Computed values

Calculations on AlGa3N4 in Pm-3m with GGA-PBEsol yield a crystal density of 6.628 g/cm3, a mean nearest-neighbor separation of 2.092 angstrom, a unit-cell parameter a of 4.183 angstrom, a mean bond length at the Al site for 6-fold coordination of 2.092 angstrom and a mean bond length at the Ga site for 6-fold coordination of 2.092 angstrom.
With rev-vdW-DF2, we obtain for a 2D sheet of CdCl2-type NiCl2 in R-3m, no. 166 (number of layers: 4) a cleavage energy Ecl of 0.25 J/m^2.
Calculations on a (11-20)-oriented surface of SnSi2Ge3 in P3m1, no. 156 (8.1 Å layer with hydrogen surface passivation) with DFT-LDA (remark: doubtful: it includes the strain energy of another functional's geometry) yield an excess energy per unit surface area vs. the bulk and free H2 molecules of 0.056 J/m^2.
Calculations on GaB5Sb2As4 in Cm, no. 8 with MACE-MPA-0 (machine-learned potential) yield an isotropic aggregate VP of 5.580 km s⁻¹, a transverse wave speed cT in a polycrystalline solid of 2.911 km s⁻¹ and a Debye temperature ΘD from the average sound velocity of 378.6 K.
With GGA-PBE, we obtain for the (10-10) surface of HfZrC2 in R-3m (4.8 Å film) a density of states within about 0.2 eV of the Fermi energy of 0.899 states/eV per atom.
With PBE+D3(BJ), we obtain for a neutral copper-on-tin antisite defect (Cu_Sn) (site 4 of 6) in AuCuSn2 in P3m1, no. 156 (36-atom supercell) a density of states within about 0.4 eV of the Fermi energy of 0.355 states/eV per atom.
Calculations on a (110)-oriented surface of Ti3MoCo2 in Fmm2, no. 42 (6.4 Å slab) with EAM (force field) yield a surface energy per unit area of 1.78 J/m^2.
With GGA-PBE, we obtain for a neutral Sn-on-Ge antisite (site 1 of 2) in SnGe3O8 in Cmmm (24-atom cell, from the pure elements) (remark: doubtful: it includes the strain energy of another functional's geometry) a formation enthalpy of 0.55 eV.
With DFT-LDA, we obtain for a (11-20)-oriented surface of WMoN2 in P3m1, no. 156 (7.3 Å slab) (remark: doubtful: it includes the strain energy of another functional's geometry) a surface energy per unit area of 1.90 J/m^2.
With PET-OMat-S (machine-learned potential), we obtain for Pd4SeS7 in R3, no. 146 an enthalpy of formation of -0.23 eV atom⁻¹.
Calculations on Si3GeO8 in C2, no. 5 with MACE-MPA-0 (machine-learned potential) yield a formation energy referenced to the P41212 phases of SiO2 and GeO2 of 3.987 meV/atom.
Calculations on a (11-20)-oriented surface of MoSiC2 in P3m1, no. 156 (6.2 Å slab) with r²SCAN+rVV10 yield a density of states within about 0.2 eV of the Fermi energy of 0.284 states/eV per atom.
Calculations on a (110)-oriented surface of TiVC2 in P4/mmm, no. 123 (6.3 Å slab) with GGA-PBEsol yield a density of states within about 0.2 eV of the Fermi energy of 0.280 states/eV per atom.
Calculations on neutral interstitial arsenic (As_i) in Ga3AlPAs3 in Amm2, no. 38 (32 atoms per supercell, pure elements as reference) with PET-OMat-S (machine-learned potential) yield a formation enthalpy of 3.17 eV.
With GGA-PBEsol, we obtain for a neutral Zr vacancy (site 1 of 2) in HfZr3O8 in Amm2 (24-atom cell, from the pure elements) a formation enthalpy of 16.49 eV.
With PBE+D3(BJ), we obtain for a sheet of VOCl in Pmmn (1 layer) an enthalpy of formation of -1.78 eV atom⁻¹.
With PBE+D3(BJ), we obtain for W2HfMoS4Se4 in Pm, no. 6 a unit-cell parameter a of 6.417 angstrom, a b lattice parameter of 3.292 angstrom, a cell parameter along the c axis of 11.32 angstrom, a crystal density of 7.807 g/cm3, a mean nearest-neighbor separation of 2.465 angstrom and a lattice angle β of the conventional cell of 104.9 °.
Calculations on a 2D sheet of TaNbS4 in Cm, no. 8 (1L nanosheet) with PBE+D3(BJ) yield a cleavage energy Ecl of 0.55 J/m^2.
With mBJ, we obtain for ScAl5N6 in P31m, no. 157 an effective mass of electrons of 1.64 mₑ.
With LAK, we obtain for a neutral hafnium monovacancy (V_Hf) in FeB-type HfSi (32-atom supercell) a density of states within about 0.4 eV of the Fermi energy of 0.322 states/eV per atom.
With PET-OMat-S (machine-learned potential), we obtain for a neutral tungsten-on-ruthenium antisite defect (W_Ru) (site 2 of 2) in WMoRu6 in P-6m2, no. 187 (24 atoms per supercell, pure elements as reference) a formation enthalpy of 0.52 eV.
Calculations on a 2D sheet of Bi2SSe2 in R-3m, no. 166 (number of layers: 3) with HSE06 hybrid DFT yield an ionisation energy of 5.84 eV.
With HSE06@PBE, we obtain for a (11-20)-oriented surface of ZnSiN2 in R3m, no. 160 (4.6 Å slab) an EA of 4.26 eV.
Calculations on a neutral sulfur-on-selenium antisite defect (S_Se) (site 1 of 2) in a sheet of Hf3S4Se2 (27-atom supercell) with HSE06 hybrid DFT yield an EA of 4.75 eV.